Simulation summary

Within HSE06+D3(BJ), BiCa$_4$Sb$_3$Se$_8$F$_4$ (I4mm) (remark: doubtful: it includes the strain energy of another functional's geometry) is found to have an energy of mixing from CaBiSe2F and CaSbSe2F in the P4/nmm structure of 3.587 meV/atom.